Co3IrNi4 [P4/mmm] | MACE-MPA-0 (machine-learned potential) | volume: 11.6 Å^3/atom